Calculated properties

Formula & System & Method & Remark & Energy of the heaped or upright form less the flat-lying form [eV] \\
\hline
Ag6 cluster adsorbed on monolayer WS$_{2}$ & unreacted with the surface & rev-vdW-DF2 & the same calculation in r2SCAN+rVV10 missed its lab check; the flat form isn't level & -0.13 \\
Ir_6 cluster on a 1T-PtSe$_{2}$ monolayer & unreacted with the surface & HSE06+D3(BJ)//r2SCAN+rVV10 & the same calculation in r2SCAN+rVV10 missed its lab check; rests on an intact structure that is metastable against reacting with the surface; the program warned about an electronic state & -1.04 \\
Ir_6 cluster on the clean W-terminated WC(0001) surface & unreacted with the surface & r2SCAN+rVV10 & this method missed its lab check; a larger cell may hold a lower, longer shape & 2.80 \\
Fe4 cluster adsorbed on monolayer MoS$_{2}$ & unreacted with the surface & rev-vdW-DF2 & the same calculation in r2SCAN+rVV10 missed its lab check; the flat form isn't level & -0.92 \\